Task: estimate the r²SCAN+rVV10 with HSE06 band edges result for a Ta(110) coating on TiO2(110) (brookite structure).
Answer: Ec − EF at the interface 0.267 eV

Q: What does r²SCAN+rVV10 give for R3m MoS2(0001) on R-3m SrNiF6(11-20)?
A: The work of separation is 0.351 J/m2, the shortest interatomic distance across the interface is 2.83 Å and the dipole-induced potential shift at the interface is -1.93 eV.

Task: estimate the r²SCAN+rVV10 with HSE06 band edges result for P4/nmm Bi2OS2(001) on Fm-3m RbBr(100).
Answer: valence band discontinuity ΔEv (positive if higher in Bi2OS2) 1.42 eV and conduction band discontinuity ΔEc (positive if higher in Bi2OS2) -3.00 eV

Task: estimate the r²SCAN+rVV10 result for P63/mmc Ru(10-10) on R-3c CaCO3(10-14).
Answer: shortest interatomic distance across the interface 2.18 Å and dipole-induced potential shift at the interface 1.13 eV

Q: What does r²SCAN+rVV10 with HSE06 band edges give for a film of ZnAl2Te4(100) on MoSe2(0001)?
A: The valence band discontinuity ΔEv (positive if higher in ZnAl2Te4) is -0.792 eV and the conduction band discontinuity ΔEc (positive if higher in ZnAl2Te4) is 0.00232 eV.

Task: estimate the r²SCAN+rVV10 with HSE06 band edges result for P63mc ZnO(10-10) on Pnma YCrO3(110).
Answer: valence band discontinuity ΔEv (positive if higher in ZnO) -0.141 eV and conduction band discontinuity ΔEc (positive if higher in ZnO) -2.05 eV

Task: estimate the r2SCAN result for Hf3C2Sb [P63/mmc].
Answer: atomic volume 15.7 Å3/atom

Task: estimate the r²SCAN+rVV10 result for a Bi(0001) coating on HfO2(110) (polar orthorhombic hafnia structure) (remark: this method failed a lab check: a work of adhesion's change between two substrates).
Answer: work of separation 0.560 J/m2, work of adhesion (capped at twice the metal surface energy) 0.557 J/m2 and contact angle 37.6 °